Q: What does r2SCAN give for tungsten replacing lutetium in zircon-type lutetium orthovanadate (25% W)?
A: The cell spin magnetic moment is 1 μB.

Q: What does PBEsol give for oxygen replacing hydrogen (12-fold site) in Ba$_{2}$H$_{3}$Br (P$\bar{3}$m1) (8.33% O) (remark: doubtful: the moment doesn't fit the electron count, so bands are partly filled on this k-mesh)?
A: The cell spin magnetic moment is 0.556 μB and the maximum site-projected spin moment is 0.079 μB.

Task: estimate the mBJ result for tin replacing indium in LiCd$_{2}$InTe$_{4}$ (I$\bar{4}$2m) (1 in 4) (remark: doubtful).
Answer: cell spin magnetic moment 0.496 μB and maximum site-projected spin moment 0.070 μB

Q: What does vdW-DF-C09 give for arsenic replacing selenium (site 3 of 10) in a sheet of Hf$_{2}$Sn$_{2}$PtSe$_{10}$ (5% As) (remark: doubtful)?
A: The cell spin magnetic moment is 0.903 μB.

Q: What does LDA give for lead replacing molybdenum in Mo$_{2}$Cr$_{3}$Fe (R$\bar{3}$m) (1 in 8) (remark: doubtful: the result may owe much to the strain of another method's geometry)?
A: The cell spin magnetic moment is 2.066 μB and the maximum site-projected spin moment is 0.429 μB.

Q: What does r2SCAN give for S substituting for Cl in a sheet of CoO8Cl2 (1 in 6)?
A: The cell spin magnetic moment is 10 μB and the maximum site-projected spin moment is 2.758 μB.

Task: estimate the r2SCAN+rVV10 result for rhenium replacing indium in 3R-copper indium oxide (1 in 7) (remark: doubtful: the moment doesn't fit the electron count, so bands are partly filled on this k-mesh).
Answer: cell spin magnetic moment 2.912 μB and maximum site-projected spin moment 1.737 μB

Q: What does r2SCAN+rVV10 give for neutral lithium in an interstitial position in Y$_{6}$CoI$_{10}$ (P$\bar{1}$) (34-atom cell)?
A: The cell spin magnetic moment is 1 μB and the maximum site-projected spin moment is 0.483 μB.

Q: What does PBEsol+SOC give for gold replacing beryllium in beta-BeH$_{2}$O$_{2}$ (1 in 8)?
A: The cell spin magnetic moment is 0.977 μB, the maximum site-projected spin moment is 0.440 μB and the largest single-atom μ$_{orb}$ (magnitude) is 0.228 μB.

Task: estimate the r2SCAN+rVV10 result for a neutral Cl-on-Br antisite (site 1 of 2) in ReCl2Br2 (Immm) (30-atom cell).
Answer: cell spin magnetic moment 0.000 μB and maximum site-projected spin moment 1.206 μB

Q: What does MS-PBEl give for a neutral Al vacancy (site 3 of 3) in ScAl2N3 (P-6m2) (48-atom cell) (remark: doubtful: the moment doesn't fit the electron count, so bands are partly filled on this k-mesh)?
A: The cell spin magnetic moment is 2.376 μB and the maximum site-projected spin moment is 0.411 μB.

Q: What does PBEsol give for Si substituting for Al (site 4 of 4) in InAl2PAs2 (P3m1) (1 in 16) (remark: doubtful: the moment doesn't fit the electron count, so bands are partly filled on this k-mesh)?
A: The cell spin magnetic moment is 0.556 μB and the maximum site-projected spin moment is 0.082 μB.

Q: What does PBEsol give for silver replacing cadmium in Mg$_{2}$CdZnS$_{4}$ (I$\bar{4}$2m) (1 in 5)?
A: The cell spin magnetic moment is 0.923 μB and the maximum site-projected spin moment is 0.190 μB.

Task: estimate the LDA result for germanium replacing silver in α-silver gallium oxide (R$\bar{3}$m) (1 in 7) (remark: doubtful).
Answer: cell spin magnetic moment 0.440 μB and maximum site-projected spin moment 0.054 μB

Task: estimate the PBEsol result for indium replacing tin in Ca$_{4}$Sn$_{3}$GeN$_{8}$ (R$\bar{3}$m) (1 in 6) (remark: doubtful).
Answer: cell spin magnetic moment 0.375 μB and maximum site-projected spin moment 0.056 μB

Q: What does PBEsol give for a neutral oxygen vacancy defect (site 1 of 3) in CaCoS$_{2}$O$_{8}$ (C2/m) (36-atom cell)?
A: The cell spin magnetic moment is 9 μB and the maximum site-projected spin moment is 2.555 μB.

Task: estimate the rev-vdW-DF2 result for iridium replacing rhodium in Hf$_{3}$Rh$_{2}$Co (P4/mmm) (12.5% Ir) (remark: doubtful).
Answer: cell spin magnetic moment 1.635 μB

Q: What does LAK give for arsenic replacing phosphorus in olivine-type cobalt(III) phosphate (25% As) (remark: not the ground state)?
A: The cell spin magnetic moment is 16 μB and the maximum site-projected spin moment is 3.151 μB.

Task: estimate the r2SCAN+D3(BJ)-ATM result for Cd substituting for Li in Li2LaAlO4 (I-42m) (1 in 8).
Answer: cell spin magnetic moment 1 μB and maximum site-projected spin moment 0.149 μB

Q: What does PBEsol+SOC give for a neutral Cd vacancy in CdO (I4/m) (24-atom cell)?
A: The cell spin magnetic moment is 1.996 μB, the maximum site-projected spin moment is 0.519 μB and the largest single-atom μ$_{orb}$ (magnitude) is 0.004 μB.

Task: estimate the HSE06 result for a neutral cadmium vacancy defect in CsAuCdSe$_{2}$ (C2/m) (30-atom cell) (remark: doubtful).
Answer: cell spin magnetic moment 2 μB

Q: What does r2SCAN+rVV10 give for N substituting for O (site 4 of 5) in ScAlTiO5 (Cmc21) (1 in 30)?
A: The cell spin magnetic moment is 1 μB and the maximum site-projected spin moment is 0.666 μB.

Q: What does BEEF-vdW give for cadmium replacing sodium (6-fold site) in Na$_{5}$LaW$_{4}$O$_{16}$ (I4$_{1}$/a) (1 in 10)?
A: The cell spin magnetic moment is 0.998 μB and the maximum site-projected spin moment is 0.300 μB.

Q: What does LDA give for a neutral silver vacancy defect (site 2 of 2) in AgH$_{2}$SO$_{5}$ (P$\bar{1}$) (36-atom cell)?
A: The cell spin magnetic moment is 0.997 μB and the maximum site-projected spin moment is 0.367 μB.